Task: estimate the HSE result for the CdSe(110) [F-43m]/CuInTe2(110) [I-42d] heterojunction (remark: this method missed its lab check).
Answer: conduction band lineup (film measured from the substrate) -0.61 eV

Task: estimate the r2SCAN+rVV10 with HSE06 band edges result for the GaN(100) [F-43m]/BP(100) [F-43m] heterojunction, fit 2 (remark: this method missed its lab check).
Answer: conduction band lineup (film measured from the substrate) -0.88 eV

Task: estimate the HSE result for the InAs(100) [F-43m]/AlSb(100) [F-43m] heterojunction, fit 2 (remark: this method missed its lab check).
Answer: conduction band lineup (film measured from the substrate) -1.47 eV
In experiments on the interface of AlSb with InAs, the conduction band offset is 1.35 eV (AlSb's edge is the higher, 300 K).

Task: estimate the HSE result for the CuAlSe2(110) [I-42d]/AlAs(110) [F-43m] heterojunction (remark: this method missed its lab check).
Answer: conduction band lineup (film measured from the substrate) 0.12 eV

Q: What does r2SCAN+rVV10 with dielectric-dependent hybrid r2SCAN band edges give for the InAs(110) [F-43m]/CdS(110) [F-43m] heterojunction (remark: this method missed its lab check)?
A: The conduction band lineup (film measured from the substrate) is -0.66 eV.

Q: What does r2SCAN+rVV10 with HSE06 band edges give for the CuInS2(110) [I-42d]/AlP(110) [F-43m] heterojunction (remark: this method missed its lab check)?
A: The conduction band lineup (film measured from the substrate) is -0.70 eV.

Task: estimate the r2SCAN+rVV10 result for the AlP(110) [F-43m]/Ge(110) [Fd-3m] heterojunction (remark: this method missed its lab check).
Answer: conduction band lineup (film measured from the substrate) -0.27 eV

Q: What does r2SCAN+rVV10 with HSE06 band edges give for the CuGaS2(110) [I-42d]/AlP(110) [F-43m] heterojunction (remark: this method missed its lab check)?
A: The conduction band lineup (film measured from the substrate) is 0.20 eV.

Q: What does r2SCAN+rVV10 with HSE06 band edges give for F-43m InSb(100) on F-43m CdTe(100), fit 2 (remark: this method missed its lab check)?
A: The conduction band lineup (film measured from the substrate) is -0.75 eV.

Q: What does r2SCAN+rVV10 with dielectric-dependent hybrid r2SCAN band edges give for the CuGaSe2(110) [I-42d]/ZnS(110) [F-43m] heterojunction (remark: this method missed its lab check)?
A: The conduction band lineup (film measured from the substrate) is -0.98 eV.

Q: What does r2SCAN+rVV10 with HSE06 band edges give for the InAs(100) [F-43m]/CdSe(100) [F-43m] heterojunction, fit 3 (remark: this method missed its lab check)?
A: The conduction band lineup (film measured from the substrate) is -0.56 eV.

Q: What does r2SCAN+rVV10 with HSE06 band edges give for the Ge(110) [Fd-3m]/CuInSe2(110) [I-42d] heterojunction (remark: this method missed its lab check)?
A: The conduction band lineup (film measured from the substrate) is 0.67 eV.
In the lab, the interface of Ge with CuInSe2 shows a conduction band offset of 0.25 eV (Ge's edge is the higher, amorphous Ge on fractured CuInSe2, staggered gaps, photoemission).

Task: estimate the HSE result for I-42d CuGaTe2(110) on I-42d CuInSe2(110) (remark: this method missed its lab check).
Answer: conduction band lineup (film measured from the substrate) 1.02 eV

Task: estimate the r2SCAN+rVV10 result for the CdS(110) [F-43m]/GaAs(110) [F-43m] heterojunction (remark: this method missed its lab check).
Answer: conduction band lineup (film measured from the substrate) -0.64 eV

Q: What does r2SCAN+rVV10 with HSE06 band edges give for Fd-3m Si(110) on Fd-3m Ge(110), fit 3 (remark: this method missed its lab check)?
A: The conduction band lineup (film measured from the substrate) is -0.52 eV.
In the lab, the interface of Si with Ge shows a conduction band offset of 0.23 eV (in size, 298 K, n-Ge on p-Si heterojunction, capacitance-voltage).

Task: estimate the r2SCAN+rVV10 with dielectric-dependent hybrid r2SCAN band edges result for the CuInTe2(110) [I-42d]/InAs(110) [F-43m] heterojunction (remark: this method missed its lab check).
Answer: conduction band lineup (film measured from the substrate) 0.78 eV